Calculated properties

compound  symmetry  case  method  remark  result
FePd2Ni5  I4/mmm, #139  -  r2SCAN  -  wavenumber of the lowest-lying optical phonon at the Brillouin zone centre (negative if imaginary) 122.9 cm^-1
CaPtP (11-20)  P-6m2, #187  22.1 Å film  optB86b-vdW  -  computed band gap Eg 0.00 eV
ScMnRuSi2  I-4m2, #119  -  HSE06  -  magnetization M 0.60 Bohr magnetons per atom
ScAu4Zn3  P4/mmm, #123  neutral zinc monovacancy (V_Zn) (site 3 of 3), 32-atom cell  r2SCAN+SOC  -  electronic density of states near the Fermi level (within about 0.4 eV) 0.359 states/eV per atom
AgCuO2  P21/c  (001) surface, 9.6 Å film  HISS+SOC  -  WF 5.94 eV
Zn6S5Se (10-10)  P31m, #157  17.2 Å film  PBEsol  -  surface energy γ 0.47 J/m2
V2Se3  Cm  -  MACE-MPA-0 (machine-learned potential)  -  wavenumber of the lowest-lying optical phonon at the Brillouin zone centre (negative if imaginary) 57.54 cm^-1
Hf2GaN (11-20)  R-3m, #166  9.5 Å film  BLYP  doubtful: it includes the strain energy of another functional's geometry  surface energy γ 1.46 J/m2